First-principles data

We ran GGA-PBEsol on hexagonal PtGe (space group No. 194) and found that its average DOS within approximately ±0.2 eV of the Fermi level is 0.430 states/eV per atom and its average band velocity magnitude at E$_F$ is 8.305 10⁵ m/s.
When tetragonal PdNiCu$_4$Ga$_4$ (space group No. 99) is calculated with GGA-PBE (remark: doubtful: the k-mesh, or the interpolation on it, may be too coarse), the average DOS within approximately ±0.2 eV of the Fermi level is 0.390 states/eV per atom.
When Nb2NAsO (space group P2/m) (at 6 GPa) is calculated with TPSS, the average DOS within approximately ±0.2 eV of the Fermi level is 0.474 states/eV per atom.
We ran r²SCAN on Ti4MoCN4 (space group Imm2) (+2.25% uniaxial strain along [010]) and found that its average DOS within approximately ±0.2 eV of the Fermi level is 0.471 states/eV per atom.
When hexagonal SbNbS$_4$ (space group No. 187) is calculated with GGA-PBEsol, the average DOS within approximately ±0.2 eV of the Fermi level is 0.710 states/eV per atom.
We ran AM05 on monoclinic ordered Ga$_{0.5}$Al$_{0.5}$Sb (space group No. 8) (under biaxial strain of -2% in the (001) plane) and found that its average DOS within approximately ±0.2 eV of the Fermi level is 0.383 states/eV per atom, its elastic strain energy is 7.021 meV atom⁻¹ and its mean in-plane normal stress in the tension-positive convention is -2.494 GPa.
When tetragonal RbSn$_2$PCl$_6$ (space group No. 123) is calculated with LDA, the average DOS within approximately ±0.2 eV of the Fermi level is 1.408 states/eV per atom.
When tetragonal In$_3$PSb$_2$ (space group No. 139) (+1.6% strain along [100], no Poisson relaxation) is calculated with GGA-PBE, the average DOS within approximately ±0.2 eV of the Fermi level is 0.627 states/eV per atom, the elastic strain energy is 1.511 meV atom⁻¹ and the applied uniaxial stress (σ > 0 for tension) is 1.099 GPa.
When TaTi4C5 (space group R-3m) (+0.75% biaxial strain in the (0001) plane) is calculated with GGA-PBEsol, the average DOS within approximately ±0.2 eV of the Fermi level is 0.218 states/eV per atom, the elastic strain energy is 2.052 meV atom⁻¹ and the mean in-plane normal stress in the tension-positive convention is 4.396 GPa.
When monoclinic Ag$_3$Cu$_3$Sn$_2$ (space group No. 6) (+2.4% biaxial (001) strain at constant perpendicular cell length) is calculated with LDA, the average DOS within approximately ±0.2 eV of the Fermi level is 0.254 states/eV per atom.
When rhombohedral V$_5$CN$_4$ (space group No. 166) (under biaxial strain of +2% in the (11$\bar{2}$0) plane) is calculated with GGA-PBEsol, the average DOS within approximately ±0.2 eV of the Fermi level is 0.762 states/eV per atom, the elastic strain energy is 13.29 meV atom⁻¹ and the mean in-plane normal stress in the tension-positive convention is 11.97 GPa.
We ran GGA-PBE on hexagonal NbMo$_3$N$_4$ (space group No. 187) (under biaxial strain of +2% in the (10$\bar{1}$0) plane) and found that its average DOS within approximately ±0.2 eV of the Fermi level is 0.361 states/eV per atom.